Formula  Symmetry  Case  Functional  Remark  Result  measured
ZrTiGe  P-62m  -  r2SCAN  -  near-Fermi-level density of states (DOS, window half-width ≈ 0.2 eV) 0.573 states/eV per atom  -
PbGeO₄  P2₁/c  -  WC  doubtful: the cell and its end members may not have kept one structure  enthalpy of mixing ΔH_mix from the Pa-3 end members PbO₂ and GeO₂ -0.403 meV/atom  -
MgZnSe2  Pna21  -  r²SCAN+D3(BJ)  -  average electronic part of the relative permittivity 5.141; orientationally averaged refractive index in the long-wavelength limit 2.267  -
LiCdBO3  P-1  -  PBEsol  without LO-TO splitting  top zone-centre optical mode 1249 cm⁻¹  -
YIn₂GaN₄  P-42m  -  PBEsol  -  elastic constant C13 120.1 GPa; elastic constant C33 162.2 GPa; elastic constant C44 68.46 GPa; ν (Hill average) 0.351; vL (polycrystal) 5.672 km s⁻¹; aggregate shear-wave velocity VS 2.717 km s⁻¹  -
Zn₂Ge₂P₃Sb  C2  -  PET-OMat-S+D3(BJ) (machine-learned potential)  -  E_f -0.10 eV atom⁻¹  -
zinc-blende ZnS  -  -  DD-RSH-CAM  -  calculated energy gap 4.04 eV  band gap = 3.6 eV (β, 0 K)
W3MoSi2C6  P3m1  -  MACE-MPA-0 (machine-learned potential)  -  lowest optical-branch frequency at the BZ center (negative for an imaginary mode) -51.89 cm⁻¹  -
Ga₄PAsSb₂  Pmm2  -0.75% uniaxial strain along [010]  rSCAN  -  calculated energy gap 0.31 eV  -
Sr₃Ti₂SnO₉  P-3m1  -3.6% uniaxial strain along [11-20], other dimensions held  HSE06  -  calculated minimum direct band gap 4.400 eV  -
RbAuI₂  P6₃/mmc  -  PET-OMAD-S (machine-learned potential)  without LO-TO splitting  top zone-centre optical mode 213 cm⁻¹  -
H₂InCl₅  P1  -  r²SCAN+D3(BJ)  -  average volume per atom 24.0 Å³/atom  -